We ran PET-OMAD-S (machine-learned potential) on TiVW₂N₄ [Amm2] and found that its incompressibility is 330 GPa.

We ran MACE-MPA-0 (machine-learned potential) on HfTiBS [R3m] and found that its incompressibility is 146 GPa.